copper scandium tungsten oxide (CuScW2O8) (C2/c); PBE (remark: doubtful: it includes the strain energy of another functional's geometry); formation energy from the elements: -2.21 eV atom⁻¹
ThAl3 (P63/mmc); r²SCAN; formation energy from the elements: -0.44 eV atom⁻¹ [expt.: formation enthalpy = -26.7 kcal/mol, or -0.289 eV/atom (298 K)]